* Nb3Mo3SnGe in R3: DFT (PBEsol) resistivity at 300 K 51.6 μΩ cm
* InVSe2 in P-6m2: hybrid DFT (HSE06) theoretical band gap 0.00 eV
* BeZnSeTe in R3m, +4.5% uniaxial strain along [1-100], other dimensions held: DSH theoretical smallest direct gap 2.455 eV
* InSbS in C2/m: rVV10 theoretical band gap 0.55 eV
* HgCd4STe4 in R3m: Stillinger-Weber (force field) volume 31.9 Å³ per atom
* HfAg5 in P-62m: PET-OMAD-S (machine-learned potential) elastic constant C44 28.61 GPa, Poisson's ratio (Hill average) 0.351, longitudinal speed of sound in a polycrystal 3.916 km/s, transverse speed of sound in a polycrystal 1.873 km/s, elastic Debye temperature 243.0 K
* AlGaTe3 in Cc: HSE12s lowest optical phonon at the zone centre (negative if imaginary) 38.02 cm⁻¹
* AgAl3Sb2Te2 in P-4m2: PET-MAD-S 1.6 (machine-learned potential) formation energy -0.34 eV per atom
* CdSb2 in I4122, -1.5% biaxial strain in the (110) plane: optB86b-vdW theoretical band gap 0.00 eV
* B2 PdAl in Pm-3m, +2.4% biaxial strain in the (001) plane, other dimensions held: r²SCAN+rVV10 density of states within about 0.2 eV of the Fermi level 0.308 states/eV per atom, mean Fermi velocity 10.89 10⁵ m/s, energy relative to the unstrained cell 16.88 meV/atom, mean in-plane stress, positive in tension 7.640 GPa
* FrInO2 in I-42d, +1% uniaxial strain along [100]: PET-MAD-S 1.6 (machine-learned potential) volume 21.9 Å³ per atom
* Ta2AuAl in Cmm2: rSCAN formation energy -0.18 eV per atom